ScTaO4 in P-4m2, on the lattice of AlTaO4 | rev-vdW-DF2 | hole mass (harmonic mean over directions) 1.078 m_e